First-principles data

| crystal | space group | system | theory | remark | result |
|---|---|---|---|---|---|
| In2Po5 | C2/m | - | HSE06+D3 | - | lattice constant a 13.86 angstrom; unit-cell edge length b 4.468 angstrom; c-axis length 10.19 angstrom; calculated density 8.106 g/cm³; mean nearest-neighbour (NN) spacing 2.913 angstrom; conventional unit cell angle β 124.2 ° |
| tetragonal Sc<sub>2</sub>TiSnN | #123 | substitutional lanthanum impurity at the scandium site, 1 of 12 replaced | r2SCAN meta-GGA | - | lattice constant a 4.570 angstrom; c-axis length 4.116 angstrom; mean dopant–neighbour distance over the 2 closest atoms 2.479 angstrom; volumetric strain based on volume per atom 3.365 % |
| Mg2Zr2Cd | I4/mmm | - | r2SCAN meta-GGA | - | lattice constant a 3.169 angstrom; c-axis length 21.78 angstrom; calculated density 5.217 g/cm³; mean nearest-neighbour (NN) spacing 3.108 angstrom; average nearest-neighbor distance around Cd (CN = 12) 3.122 angstrom |
| Ba2Al | P-62m | - | r2SCAN meta-GGA | - | lattice constant a 8.971 angstrom; c-axis length 5.657 angstrom; calculated density 3.812 g/cm³; mean nearest-neighbour (NN) spacing 3.522 angstrom; shortest nearest-neighbor distance 3.386 angstrom |
| chalcopyrite silver indium selenide | - | substitutional zinc impurity at the indium site, 1 of 8 replaced | r2SCAN meta-GGA | - | lattice constant a 6.090 angstrom; c-axis length 11.88 angstrom; mean dopant–neighbour distance over the 4 closest atoms 2.461 angstrom; volumetric strain based on volume per atom -1.887 % |
| ζ-Cu<sub>10</sub>Sn<sub>3</sub> | #176 | substitutional cadmium impurity at the tin site, 1 of 6 replaced | r2SCAN meta-GGA | - | lattice constant a 7.224 angstrom; c-axis length 7.927 angstrom; mean dopant–neighbour distance over the 13 closest atoms 2.763 angstrom; volumetric strain based on volume per atom -0.538 % |
| Sn7ZnO8 | Amm2 | - | r2SCAN+D3(BJ) | - | lattice constant a 3.797 angstrom; unit-cell edge length b 7.574 angstrom; c-axis length 19.10 angstrom |
| Ru3CuAl4 | Pmmm | Zn substituting for Al (next to 6 Al and 8 Ru), 1 in 16 | r2SCAN meta-GGA | - | lattice constant a 3.064 angstrom; unit-cell edge length b 4.129 angstrom; c-axis length 8.335 angstrom; mean dopant–neighbour distance over the 14 closest atoms 2.767 angstrom; volumetric strain based on volume per atom 0.173 % |
| GaGeO3 | P-31m | Sn substituting for Ga, 25% Sn | r2SCAN meta-GGA | - | lattice constant a 5.072 angstrom; c-axis length 6.071 angstrom; mean dopant–neighbour distance over the 6 closest atoms 2.077 angstrom; volumetric strain based on volume per atom 8.118 % |
| rhombohedral MgHg<sub>2</sub>ZnS<sub>4</sub> | #160 | - | r2SCAN meta-GGA | - | lattice constant a 4.040 angstrom; c-axis length 39.82 angstrom |
| 4H(b)-tantalum diselenide | - | substitutional titanium impurity at the tantalum site (site 2 of 2), 1 of 12 replaced | rVV10 | doubtful: the cells may be in different spin or electronic states, so their differences needn't come from the stated change | lattice constant a 3.521 angstrom; c-axis length 25.34 angstrom; volumetric strain based on volume per atom 0.398 % |
| monoclinic In<sub>4</sub>Ga<sub>3</sub>P<sub>3</sub>As<sub>4</sub> | #8 | - | r2SCAN meta-GGA | - | lattice constant a 7.140 angstrom; unit-cell edge length b 4.121 angstrom; c-axis length 23.77 angstrom |
| orthorhombic GeSi<sub>7</sub> | #25 | - | r2SCAN meta-GGA | - | lattice constant a 6.370 angstrom; unit-cell edge length b 7.700 angstrom; c-axis length 6.668 angstrom |
| manganese aluminum boride MAB phase | #65 | substitutional magnesium impurity at the aluminum site, 1 of 5 replaced | r2SCAN meta-GGA | - | lattice constant a 2.861 angstrom; unit-cell edge length b 11.16 angstrom; c-axis length 2.835 angstrom; mean dopant–neighbour distance over the 2 closest atoms 2.316 angstrom; volumetric strain based on volume per atom 1.636 % |
| hexagonal Sc<sub>3</sub>PtZn<sub>3</sub>Si<sub>2</sub> | #189 | - | r2SCAN meta-GGA | - | lattice constant a 6.571 angstrom; c-axis length 4.045 angstrom; calculated density 6.392 g/cm³; mean nearest-neighbour (NN) spacing 2.602 angstrom; shortest nearest-neighbor distance 2.516 angstrom |
| monoclinic TiAl<sub>5</sub> | #12 | - | r2SCAN meta-GGA | - | lattice constant a 5.010 angstrom; unit-cell edge length b 8.491 angstrom; c-axis length 4.843 angstrom; calculated density 3.159 g/cm³; mean nearest-neighbour (NN) spacing 2.786 angstrom; conventional unit cell angle β 111.1 ° |